Computed values

Within HSE06, Au2 F8 Sn1 [P-1, No. 2] is found to have a calculated min. direct gap of 3.14 eV.

Te5 Y2 [Cmcm, No. 63] was studied in r2SCAN+rVV10, where its thermal-conductivity-weighted median phonon mean free path at 300 K from r2SCAN BTE calculations equals 9.5 nm and its r2SCAN BTE 4ph share of heat-carrying phonon scattering at T = 300 K equals 10.3 %.